DFT results

| compound | space group | system | method | remark | result |
|---|---|---|---|---|---|
| Co-for-Ru substitution at the Σ9 (221)[1-10] STGB of CsCl-type RuAl | - | lowest-energy site, one solute atom per 0.80 nm² | r2SCAN meta-GGA | - | d_min(Co-Al) at the Co solute 2.59 Å; d_min(Co-Ru) at the Co solute 2.69 Å; Co solute charge from Bader analysis -0.30 e; local magnetic moment of the Co solute from Hirshfeld analysis 1.75 μ_B; Voronoi volume V_V of solute Co 14.2 Å³ |
| hexagonal gallium nitride | - | H interstitial adjacent to a substitutional Mn impurity at the Ga site, charge +1, spin 2, about Cs symmetry, nucleus: Ga with 4 N at 1.92 to 1.99 Å, 2.78 Å from the atom with the most spin | DD-PBE0 on HSE06 geometries | - | nuclear quadrupole coupling constant (NQCC) of gallium-69 18.6 MHz; integrated spin magnetization in the atom's Voronoi volume 0.005 electrons |
| dititanium nitride | P42/mnm, no. 136 | Rh diffusion by exchange with a vacancy, substitutional on the Ti site, paired with V_Ti | r2SCAN meta-GGA | - | magnetic moment of Rh in the lowest-energy state 0 μ_B; relaxation volume Ω_rel of the lowest-energy state -4.2 Å³; nearest rhodium-nitrogen separation in the lowest-energy state 2.05 Å |
| cyclo[C(CCH2)CHCHCHCH]_ads → cyclo[C(CCH2)CCHCHCH]_ads + H_ads at the Co/Si-terminated CoSi2(110) surface | - | - | rev-vdW-DF2 | - | length of the breaking C-H bond in the transition state 1.67 Å; magnitude of the TS imaginary frequency with the slab atoms held fixed 745 cm⁻¹; net adsorbate charge at the transition state from Bader analysis -1.77 e; change in forward activation energy on including zero-point energy -0.11 eV |
| Hf on Mo's site near the interface of amorphous HfO2 on monolayer MoS2 | - | 3.0 Å into the monolayer MoS2 from interface 2, at a site bonded to 6 S | TASK | one site in one model | (-1/-2) charge transition level above the VBM of monolayer MoS2 1.15 eV |
| HfO2 (polar orthorhombic, Pca2_1) with Ca on 3.12% of cation sites and O-site vacancies of which 1.56% of O sites are compensating and 1.56% uncompensated | - | cell and ions relaxed to zero stress, single Hf31CaO62 SQS cell, single-domain state, 1 along the long axis, 3 along P measured from the fluorite phase | DFT-LDA | not checked against measurements | piezoelectric strain constant d33 -2.9 pm/V; piezoelectric strain constant d31 -0.6 pm/V; piezoelectric strain constant d32 -2.0 pm/V; piezoelectric strain constant d15 -1.0 pm/V; piezoelectric strain constant d24 8.0 pm/V; effective thin-film piezoelectric constant d33,f, clamped in plane, along c -3.82 pm/V |
| chlorinated rutile TiO2(110), with 2.6 terminal Cl and 2.6 bridging Cl per nm² | - | recoil ejection of O from the surface, O atom 1.26 Å below the topmost atom, with 2 O-Ti bonds to the surface, recoil along the outward surface normal, 1.15 nm² cell, 0 K | HSE06 on r2SCAN geometries | not checked against measurements | rigid dissociation energy for loss of neutral O (no atoms relaxed) 7.58 eV |
| amorphous Ti35Al15N50 with one Ti atom replaced by B | - | mean across local environments, one per site | PBEsol on r2SCAN geometries | not checked against measurements; a learned potential made the glass; some hops differ from the host atom's; only 1 site gave a value; sites were chosen for an easy hop of the host's atom | E_a(vacancy hop) − E_a(Ti self-hop), from barrier difference minus vacancy binding 0.81 eV |